Calculated properties

Formula	Symmetry	Theory	Bulk elastic modulus [GPa]
La2Au3Zn4Ga	P-4m2	r²SCAN	91
La3Ni13B2	P6/mmm	r²SCAN	151
Zr4AlGe	P4/mcc	r²SCAN	114
Ta6WMo	I4/mmm	r²SCAN	221
BaAuIn2Ge	I4mm	r²SCAN	56
Mg2ZrRh4Ga	P4/mmm	r²SCAN	167
Ca2MgPt4Ga3	P-4m2	r²SCAN	111
Ca2Mg3Cu2	C2/m	r²SCAN	42